First-principles data

Within DFT (LDA), Ge5SiP6 (space group Cm) (remark: doubtful: it includes the strain energy of another functional's geometry) is found to have an E_f of -0.03 eV atom⁻¹.
The (110) surface of AgInTe2 (space group I-42d) (7.0 Å film) was studied in DFT-PBE, where its γ_surf equals 0.22 J/m^2.
the ordered ZnS0.5Te0.5(11-20) surface (space group #160) (8.1 Å film) was studied in DFT-PBEsol, where its mean NN distance equals 2.358 Å, its film thickness t from the outermost nuclear positions equals 7.008 Å and its smallest interatomic separation equals 2.260 Å.
Within DFT (r2SCAN), substitutional hafnium on the tantalum site in ordered Ta0.5Nb0.5N (space group #36) (1 in 8) is found to have a unit-cell edge length a of 5.762 Å, a lattice parameter b of 5.903 Å, a c of 5.117 Å, an average bond length at the dopant site (6 nearest neighbors) of 2.264 Å and a relative change in volume per atom of 0.595 %.
the Ba2TiNbS6(10-10) surface (space group #164) (17.5 Å film) was studied in DFT-PBEsol, where its near-Fermi-level density of states (DOS, window half-width ≈ 0.2 eV) equals 0.108 states/eV per atom.
Within HSE06@PBE, the rock-salt yttrium(III) nitride(001) surface (space group #225) (7.4 Å film) is found to have a valence band maximum below the vacuum level of 3.89 eV.
Within Stillinger-Weber (force field), Hg3SeTe2 (space group #156) is found to have an atomic volume of 31.8 A^3/atom.
Within DFT-PBE, ordered Ga0.5Al0.125In0.375P (space group #6) (remark: doubtful: it includes the strain energy of another functional's geometry) is found to have an E_f of -0.35 eV atom⁻¹.